Simulation summary

crystal, case, functional, result
(110) face of germanium capped with hydrogen atoms, "reaction GeCl2(g) + H* → GeHCl2* (insertion in a surface bond) at a surface Ge atom, periodic surface cell, 1.36 nm²", r2SCAN+rVV10, "transition-state interatomic distance of the Ge–Ge bond made in the reaction 2.57 Å; d(Ge–H) at the TS (bond formed) 1.70 Å; R(Ge-H) in the transition-state geometry, bond broken 2.11 Å; lower bound on the imaginary frequency of the transition state 299 cm⁻¹"
Si(110) surface with its remaining dangling bonds terminated by H, "reaction GeCl2(g) → GeCl2* (addition to dangling bonds; the Ge atom bridges the two sites) at two bonded surface atoms (bare Ge and bare Ge), periodic surface cell, 1.25 nm²", r2SCAN+rVV10, "Ge-Ge distance at the transition state (a bond that the reaction forms, shorter of two) 2.66 Å; Ge-Ge distance at the transition state (a bond that the reaction forms, longer of two) 3.24 Å; lower bound on the imaginary frequency of the transition state 41 cm⁻¹"